Compound	Symmetry	Functional	Remark	Magnetic moment [μB/atom]
monoclinic Cu<sub>2</sub>CdGeTe<sub>3</sub>S	Cm, No. 8	r2SCAN	-	0.00
olivine-type NaHoGeO<sub>4</sub>	-	r2SCAN	4f moments left out	0.00